[r2SCAN meta-GGA] Ga4AlN3P2 in Cm, monoclinic, Si_N defect (next to 3 Al and 1 Ga), 1 out of 9: density of states within about 0.4 eV of the Fermi level = 0.105 states/eV per atom
[r2SCAN meta-GGA] ordered Ge0.75Si0.25 in C2/m, monoclinic, Mn_Si defect, 1 out of 12 (remark: doubtful: the moment doesn't fit the electron count, so bands are partly filled on this k-mesh): net spin moment of the cell = 3.498 μB, largest spin moment on one atom = 3.579 μB